With GGA-PBEsol, we obtain for the polar Pca2₁ phase of ZrO2 with 12.5 cat.% Ce ((111) film at 0% biaxial strain, one quasi-random Zr28Ce4O64 cell, uniform polarization reversal with the polar and spacer layers swapping roles) (remark: not checked against measurements) a ferroelectric switching barrier of 22.2 meV per formula unit, a total energy change on polarization reversal with the dopant configuration frozen of 4.7 meV per formula unit and a spontaneous polarization Ps (half the switched charge along c) of 47.5 μC/cm².
With r2SCAN meta-GGA, we obtain for polar o-Hf0.5Zr0.5O2 with 6.25% of the cations replaced by Ba and 3.12% of the O sites left vacant as compensation ((111) film at -2% biaxial strain, one quasi-random Hf15Zr15Ba2O62 cell, uniform polarization reversal with oxygen crossing the cation planes, through Pbcm) (remark: not checked against measurements) a ferroelectric switching barrier of 117.0 meV per formula unit, a total energy change on polarization reversal with the dopant configuration frozen of -3.2 meV per formula unit and a spontaneous polarization Ps (half the switched charge along c) of 59.8 μC/cm².
With DFT-LDA, we obtain for Li-Hf co-doped wurtzite AlN with 4.17% Li and 8.33% Hf on the cation sites (stress-free, one quasi-random Al42Hf4Li2N48 cell, uniform polarization reversal through the layered hexagonal structure) (remark: not checked against measurements) a ferroelectric switching barrier of 126.5 meV per formula unit, a total energy change on polarization reversal with the dopant configuration frozen of -0.1 meV per formula unit and a spontaneous polarization Ps (half the switched charge along c) of 128.8 μC/cm².
Calculations on Pca21 ZrO2 with N replacing 3.12% of the anions and F replacing 3.12% of the anions (stress-free, Zr32O60N2F2 cell, uniform polarization reversal with oxygen crossing the cation planes, through Pbcm) with r2SCAN meta-GGA (remark: not checked against measurements) yield a ferroelectric switching barrier of 142.5 meV per formula unit, a total energy change on polarization reversal with the dopant configuration frozen of 8.8 meV per formula unit and a spontaneous polarization Ps (half the switched charge along c) of 66.0 μC/cm².